First-principles data

When the etch step (*O)3Si(CH3) + H(g) → (*O)3Si(CH2•) + H2(g) (H• taking H) on α-cristobalite SiO2 cut along the (101) plane and hydroxylated to 4.9 Q³ Si–OH groups per nm² (1.63 nm² slab model) is calculated with RPBE//r2SCAN+rVV10 (remark: not checked against measurements), the initial-state adsorption energy E_ad (negative for binding) is 0.05 eV, the relative energy of the separated products (separated reactants = 0) is -0.10 eV, the ΔE (separated reactants → adsorbed products) is -0.08 eV and the E_des of the gaseous product is -0.02 eV.
We ran HSE06-D3(BJ)//r2SCAN+rVV10 on the etch step (*Si)(*SiH)2SiH + H2O(g) → (*Si)(*SiH)SiH(OH) + *SiH2 (H2O breaking the Si-Si chain bond) on H-covered Si(110) with one adatom bound to each topmost Si (1.25 nm² slab model) (remark: not checked against measurements) and found that its initial-state adsorption energy E_ad (negative for binding) is -0.12 eV and its ΔE (separated reactants → product) is 0.31 eV.